- a-SiO2 (4.1 OH/nm²), tetrakis(dimethylamido)hafnium adsorbed on a full inhibitor layer of pivalic acid (bound by tBuCOOH + OH* → C5H9O2* + H2O; 2.8 per nm²), 1.45 nm² cell: optB88-vdW//r²SCAN+rVV10 (remark: not checked against measurements; one patch of a glass that a learned potential made; the slab has a lower form) non-dissociative adsorption energy (negative if bound) -1.14 eV